## ZrCuAgZn (F-43m)
DFT (r2SCAN) results
wavelength of the reflectance dip: 540 nm
R at the reflectance dip: 41 %

## cesium potassium lithium hydride (CsKLiH₃) (P2₁/m, monoclinic)
DFT (r2SCAN) results
E_hull: 55 meV/atom
cohesion energy: 1.98 eV per atom
ρ: 2.14 g/cm³